At the DFT (PBEsol) level, Sn2AgYS4 (space group P2/m, #10) (ε_[001] = -2%, uniaxial) shows a volume of 22.1 Å³ per atom.

According to MS0, Sc2NiAl (space group P4/mmm) has a volume of 17.5 Å³ per atom.

According to MACE-MPA-0 (machine-learned potential), AlPdRh2 (space group P4/mmm, #123) has a volume of 14.4 Å³ per atom.

At the DFT (PBEsol) level, AlCo2Ge2 (space group P-3m1, #164) ((0001)-plane biaxial strain: -1%) shows a volume of 13.0 Å³ per atom.

According to DFT-LDA, Ga2InSbN4 (space group R3m, #160) has a volume of 13.7 Å³ per atom.

According to r2SCAN meta-GGA, Al2PtNb (space group Cmmm, #65) has a volume of 15.5 Å³ per atom.

According to HSE12s, CsCl-type FeSi ((110)-plane biaxial strain: -2%) has a volume of 9.6 Å³ per atom.

At the r2SCAN meta-GGA level, Zn2Ge2PAs3 (space group C2, #5) shows a volume of 21.8 Å³ per atom.

According to PET-OMat-S (machine-learned potential), Mo4HfTa (space group P-3m1, #164) has a volume of 16.9 Å³ per atom.

According to DFT-LDA, PdPt5 (space group Cmmm, #65) has a volume of 14.7 Å³ per atom.

At the HISS+SOC level, AgIn (space group Cmcm) shows a volume of 20.9 Å³ per atom.

According to r2SCAN+SOC, AlOsMoLi (space group F-43m, #216) has a volume of 13.8 Å³ per atom.

According to HSE06 hybrid DFT, BiHgOTe (space group Cmme, #67) (at a pressure of 1.5 GPa) has a volume of 23.0 Å³ per atom.

At the r2SCAN meta-GGA level, SnPb3Te4 (space group C2/m, #12) shows a volume of 34.2 Å³ per atom.

According to GAM, TlPt5 (space group Cmmm, #65) has a volume of 16.9 Å³ per atom.

According to revTPSS, AlMg3 (space group Fm-3m, #225) has a volume of 20.5 Å³ per atom.

According to PET-OMAD-S (machine-learned potential), Bi4Rh4Se3S (space group R3, #146) has a volume of 20.2 Å³ per atom.

According to DFT (PBEsol), Li4K2PSb (space group Pmm2, #25) has a volume of 24.1 Å³ per atom.

At the r2SCAN meta-GGA level, Cd2OTe (space group I-42d, #122) ((001)-plane biaxial strain: +3%) shows a volume of 24.0 Å³ per atom.

At the DFT-LDA level, InTl2Sc3Se6 (space group C2/m, #12) shows a volume of 23.8 Å³ per atom.

According to ωB97X, MoWO6 (space group R3m, #160) (ε_[0001] = +2%, uniaxial) has a volume of 14.3 Å³ per atom.

According to MACE-MPA-0 (machine-learned potential), NaLi3Se2 (space group P-4m2) has a volume of 20.6 Å³ per atom.

At the rVV10 level, InSbTe3 (space group Cm) shows a volume of 33.3 Å³ per atom.

At the DFT (PBEsol) level, HgBeS2 (space group Pmc2_1, #26) shows a volume of 18.9 Å³ per atom.